Calculated properties

Compound	Symmetry	System	Method	Remark	Result
second intermediate in the aqueous oxidation of the Ge-Si bond of Ge(SiH3)2(OH)-SiH3 (a cluster model of SiGe) by H2O2 with HF	-	3 further explicit waters, etchant at 1 mol/L, its parts already together, multistep oxidation; at this point: with the bond broken and nothing in its place	ωB97M-V/SMD//B3LYP-D4	-	IAO net charge q(Ge) of the central atom -0.08 e; partial charge on the leaving silicon from intrinsic atomic orbital analysis 1.08 e
O vacancy holding two H in amorphous In-Zn oxide (In:Zn = 1:2)	-	mean over sites	HISS + transition-state theory with r²SCAN prefactors	a learned potential made the glass; not checked against measurements; a larger cell would probably lower r2SCAN's barrier at some sites	log10(Γ/s⁻¹) of the minimum-barrier 2 H(metal) → H(metal) + hydroxyl transition, q = 0, T = 250 °C 0.5
low-cristobalite SiO₂(101) carrying 4.9 single (Q³) SiOH groups per 100 Å²	-	reaction O-SiHCl2* + OH → O-SiCl2(OH)* + H (ligand's substitution by a radical; following O-H* + SiHCl3 → O-SiHCl2* + HCl; the grafted Si is bonded to one O of the surface), 1.63 nm² cell	r²SCAN+rVV10	-	pre-reaction HOMO level of the slab relative to E_vac -8.08 eV; slab ε_LUMO referenced to the vacuum level (before reaction) -1.37 eV; energy of the slab's highest occupied state with respect to vacuum after reaction and desorption of any gaseous byproduct -8.36 eV; lowest unoccupied energy level of the product slab with respect to vacuum, without any gaseous by-product -1.69 eV
bismuth cluster of 2 atoms on Ru(0001) precovered with a complete H layer in fcc threefold hollows	-	lowest form found, unreacted with the surface	RPBE	the same calculation in r2SCAN+rVV10 missed its lab check	cluster binding energy per atom with respect to atoms in vacuum (> 0 if bound) 2.21 eV
AlRh	Pm3̄m	vanadium-on-Al substitution	optB86b-vdW on r²SCAN geometries	not checked against measurements	solution energy of V relative to bulk V and bulk Al 1.91 eV
alpha-Al₂O₃	-	complex of a F-on-O substitution and an interstitial H atom, net spin 1 μB at charge -1 and 0 μB at charge -2, in a metastable form at charge -1	DD-r²SCAN	one charge is never the lowest (negative U); it has rearranged away from the named sites	ΔQ in the one-dimensional configuration coordinate diagram (-1/-2) 3.39 amu^½ Å; max. atomic displacement, -1/-2 0.46 Å
Zn₂SnO₄ (P₄₁₂₂) doped with 1.5×10^21 cm^-3 Zr on Zn sites (6.25% substitution)	-	periodic array of neutral dopants, site beside 6 O, at the undoped r2SCAN lattice, site symmetry 2, no spin-orbit coupling	HSE06 on r²SCAN geometries	not checked against measurements; another form is close in energy, and other methods may prefer it	εF − εc 1.952 eV
gaseous Co(CO)(NO)(NMe3)	-	name: carbonyl(nitrosyl)(trimethylamine)cobalt	ωB97M-V//ωB97X-D3(BJ)	not checked against measurements; spin-contaminated	vertical ionisation energy (VIE) 6.61 eV; adiabatic ionization potential 6.31 eV; adiabatic electron affinity Eea 0.42 eV; VDE of the anion 0.80 eV
SnS₂	P3̄m1	1T polytype, in tension along [2-1-10], other stresses relaxed	HSE06 on r²SCAN+rVV10 geometries	past the first instability in r2SCAN+rVV10; on a coarse k-mesh that may miss the band edges	Eg at the r2SCAN+rVV10 peak stress 0.66 eV
*CH₃OH decomposition to *CH₃ + *OH over the Si-terminated (021) facet of ZrSi₂ (lattice constants c < a < b)	-	-	optB88-vdW//rev-vdW-DF2	the same calculation in rev-vdW-DF2 missed its lab check; a lower path, on which other bonds change too, may exist	Ea from the adsorbed reactant 1.33 eV; transition-state level on the energy profile, with the gas-phase reactant as zero 0.56 eV
amorphous In₂O₃	-	O atom (of a hydroxyl; neighbours In at 2.11 Å (which has 6 O), In at 2.20 Å (6 O), In at 2.33 Å (6 O); H at 0.974 Å; 0.97 Å from the defect) at interstitial H (charge +1; as a hydroxyl; nearest metals In at 2.5 Å, In at 2.6 Å, In at 2.6 Å, In at 3.0 Å and In at 3.4 Å), 1 eV broadening, energy scale calibrated to ZnO's measured peak	r²SCAN with a full core hole	such values missed their lab check; a learned potential made the glass	O K-edge XANES onset energy at σ = 0.25 Mb 534.00 eV; spectral centroid Ec of the oxygen K-edge absorption in the range 528 to 548 eV 539.21 eV; energy position of peak 1 of 2 in the O K-edge X-ray absorption near-edge structure 536.3 eV; O K-edge absorption peak energy (2nd of 2 peaks) 541.8 eV
B1-phase ZnO with Ti occupying 4.17% of the cation sites and 4.17% of the cation sites vacant for charge compensation	-	stress-free, one quasi-random Zn44Ti2O48 cell	LDA	the same calculation in HSE06 missed its lab check	theoretical bandgap (counting any defect levels) 1.30 eV
gaseous ZnCl2(PMe3)	-	name: dichloro(trimethylphosphine)zinc	G0W0@ωB97X-D3(BJ)//ωB97X-D3(BJ)	-	vertical ionization energy from occupied level 1 (counted from the HOMO, degenerate levels as one) 9.7 eV
pre-reactive complex for the protonolysis reaction ScBr₂F + HF → ScBrF₂ + HBr in the gas phase	-	singlet	PBE0-D3(BJ)//ωB97X-D3(BJ)	not checked against measurements	enthalpy minus the summed enthalpies of the isolated reactants, all at 298 K -76.9 kJ/mol
Al₃Nb	I4/mmm	S bound to the Al vacancy, the lowest of the inequivalent Al sites, S next to 4 Nb and 8 Al, including the vacancy's formation, S taken from S2 gas, removed Al referred to the pure element	r2SCAN	not checked against measurements	energy of solution ΔE_sol (ZPE not included) 1.25 eV; E_sol (with ZPE) 1.26 eV
P21/c monoclinic Hf₀.₅Zr₀.₅O₂ with cation-site Sc (3.12%) and anion-site H (1.56%)	-	stress-free, one quasi-random Zr16Hf15ScO63H cell	r²SCAN+rVV10	-	monoclinic β angle 99.3 degrees; volume per cation 34.63 Å^3
t-phase HfO₂ (P42/nmc) with 6.25% Ba (cation-site basis) and 3.12% compensating O vacancies (O-site basis)	-	clamped to the polar phase's (001) plane at -2% biaxial strain, in its own lowest orientation, one quasi-random Hf30Ba2O62 cell	PBEsol	not checked against measurements; the tetragonal cell is distorted, and is tetragonal only on average	one third of the trace of the optical dielectric tensor 5.08
amorphous indium gallium zinc oxide with an atomic ratio of In:Ga:Zn = 4:1:1	-	In atom (neighbours O at 2.17, 2.21, 2.24, 2.25 and 2.26 Å; H at 1.85 Å; nearest metal Ga at 3.20 Å; 1.85 Å from the defect) at an O vacancy with one H 3.7 Å away (charge -1; as H on metal; the missing O was bonded to 4 In; the metals nearest to the vacant site are Ga at 1.7 Å, In at 1.7 Å, In at 1.8 Å, In at 3.2 Å and Zn at 3.6 Å)	r²SCAN ΔSCF	not checked against measurements; a learned potential made the glass; it may ionize in a larger cell; metals trap two of the electrons, and in HSE06 such forms are almost never as stable as charge +1; without the cell's charged background, about 0.2 eV higher per unit of positive charge	ΔEB(In 3d) with respect to the pristine-film In average -0.07 eV
Al(hfac) adsorbed on Al/Cu-terminated η2-CuAl(001) (axes b < c < a)	-	hfac: hexafluoroacetylacetonate	rev-vdW-DF2	-	longest carbon-carbon bond length in the adsorbate 1.52 Å; maximum C-F bond length within the adsorbate 1.36 Å
AlH₂–N(CH₃)₂ bond cleavage in adsorbed AlH₂(N(CH₃)₂), leaving AlH₂* and N(CH₃)₂*, on the Al/Ru-terminated (110) surface of RuAl	-	-	rev-vdW-DF2	this method puts whole depositions too far uphill	ΔE of reaction with adsorbates at infinite separation 0.89 eV
vapor-phase conversion of SiBr₄ and GeH₄ into SiHBr₃ and GeH₃Br by exchange of ligands	-	-	CCSD(T)//ωB97X-D3(BJ)	not checked against measurements; its basis overbinds saddles with such heavy atoms, so the barrier is probably too low	enthalpic barrier at 298 K from infinitely separated reactants along the singlet reaction path 196.2 kJ/mol
CH₂C(C)CH₂ on the Al-terminated (110) surface of D0₂₃ ZrAl₃	-	-	rev-vdW-DF2	-	shortest C–Al bond length between adsorbate and surface 1.99 Å; shortest C–Zr bond length between adsorbate and surface 2.41 Å; longest carbon-carbon bond length in the adsorbate 1.48 Å; adsorbate C–H bond length 1.10 Å
bare Ni(111)	-	ordered monolayer of the alkyne C8H6 (R-C≡CH → RCC* + ½ H2, R = phenyl), 4.81 molecules per nm², 2 per cell	BEEF-vdW on rev-vdW-DF2 geometries	not checked against measurements; uncertain by about 0.2 μB	coating-induced spin moment change of the ferromagnetic slab -1.2 μB per molecule
zirconium solute at the Σ7 CSL symmetric tilt boundary (321)[1̄11] in fcc copper	-	substituting for Cu 3.0 Å from the boundary plane, one solute atom per 0.96 nm²	r2SCAN	this method missed its lab check	solute segregation energy, referenced to a substitutional site in bulk Cu (negative values favour segregation) -0.50 eV
Pb2ZrTiO6	R3m	Co on Zr's site	r²SCAN with HSE06 band edges	this method missed its lab check on levels	ZPL (e⁻ capture at q = 0) 2.93 eV; lattice reorganization energy λ (e⁻ capture, initial q = 0) 0.61 eV; mean energy of the phonons coupled to electron capture by a center of charge 0 64 meV; lower limit on the Huang–Rhys factor for electron capture by a center of charge 0 9.4; classical barrier for nonradiative electron capture in the 0 charge state 2.23 eV; PL FWHM (300 K, electron capture, initial charge 0) 0.51 eV
the reactant complex of the gas-phase abstraction CuI + SiCl3 → Cu + SiCl3I	-	doublet	ωB97M-V//ωB97X-D3(BJ)	not checked against measurements	enthalpy minus the summed enthalpies of the isolated reactants, all at 298 K -110.4 kJ/mol
clean Ta(110) surface	-	surface Ta atom (bonded to H and 10 Ta, and to C of the adsorbate; 0.1 Å above the adsorbate-free surface's top heavy atom) beside intact adsorbed SiMe3(NHSiMe3), coverage 0.81 per nm²	r²SCAN ΔSCF on r²SCAN+rVV10 geometries	its lab check passed, but had no case like this	EB(Ta 4f7/2) (EF = 0, calibrated to one experimental line) 22.04 eV; ΔBE(Ta 4f7/2) vs. the substrate peak 0.47 eV; initial-state component of the Ta 4f7/2 binding energy shift with respect to the substrate line 0.62 eV; final-state term of ΔEB(Ta 4f7/2) relative to the substrate peak -0.15 eV
p(2×1)-O/Mo(110) (0.5 ML, threefold hollow)	-	N atom (in C9H24HfN3; bonded to 2 C and Hf; one of 2 alike) of reacted Hf(NEtMe)4 (split into C9H24HfN3 (on Mo and O) and C3H8N (on Mo)), coverage 0.55 per nm²	PBEsol ΔSCF on r²SCAN+rVV10 geometries	not checked against measurements; other products may be lower	core-level N 1s binding-energy shift (relative to N bonded to 2 C and Hf in gaseous Hf(NEtMe)4, after adding the adsorbate-free surface's work function) 0.17 eV
4H-SiC	-	complex of an As-on-Si substitution and a Mg-on-Si substitution, 4H polytype, charge 0, spin 1/2, on the quasi-cubic site of Si and the quasi-cubic site of Si, about C1 symmetry, nucleus: C with 3 Si at 1.85 to 1.87 Å and 1 Mg at 2.17 Å, with the most spin	DD-PBE0 on HSE06 geometries	-	A_iso(¹³C) 39.6 MHz; ¹³C anisotropic hyperfine parameter b (A∥ = a + 2b) 48.6 MHz; Voronoi atomic spin population ρ 0.514 electrons
Mo₂C	Pbcn	Si diffusion via vacancies, on Mo's site, paired with a vacancy of Mo, axes a < c < b	r2SCAN	not checked against measurements; activation energies built on it missed their lab check	migration energy along [001] 2.96 eV; Em (3D), upper bound 3.02 eV; highest saddle-point energy for solute jumps, relative to the most stable solute–vacancy pair 2.96 eV
Si2N2O	Cmc21	C on N's site next to C on N's site, charge -1, spin 1/2, about C1 symmetry, nucleus: Si with 1 O at 1.63 Å, 2 N at 1.73 to 1.74 Å and 1 C at 1.78 Å, 1.78 Å from the atom with the most spin	HSE06	the isotropic part lacks core polarization	weakest principal silicon-29 hyperfine coupling 27.2 MHz; ²⁹Si principal hyperfine coupling constant (intermediate in magnitude) 31.3 MHz; largest-magnitude principal component of A(²⁹Si) 32.0 MHz
AlEt3 adsorbed on GaN(0001), with OH on three in four of the top Ga atoms and H2O on the rest	-	coverage 0.95 per nm², intact	RPBE-D3//r²SCAN+rVV10	not checked against measurements; the slab has an unscreened polarization field; counts from the monomer, though the vapour can be largely dimers; the surface is metastable, as it has a lower form; at best metastable, as a reacted form is lower in r2SCAN+rVV10	adsorption energy, negative when adsorption is favourable -0.99 eV